LiRuPb2O6 in P21/c, Cl substituting for O (site 3 of 3), 1 in 24 by r2SCAN -> density of electronic states g(E) within roughly 0.4 eV on either side of the Fermi level 0.211 states/eV per atom, spin polarization near the Fermi level 21.67 %, total spin moment ms of the cell 5.569 Bohr magnetons, largest local spin magnetic moment μ_spin 1.224 Bohr magnetons
ZrMoGe in Pnma, (100) surface, 10.5 Å film by r2SCAN -> density of electronic states g(E) within roughly 0.2 eV on either side of the Fermi level 0.624 states/eV per atom
tetragonal V2S in P4/nmm, 2D sheet, 1 monolayer by rVV10 -> cleaving energy 0.63 J m-2
tetragonal FePt4Ni4 in I4/mmm, (100) surface plane, 7.8 Å slab by HSE06 (remark: doubtful: the cells may be in different spin or electronic states, so their differences needn't come from the stated change) -> net magnetization 0.96 Bohr magnetons per atom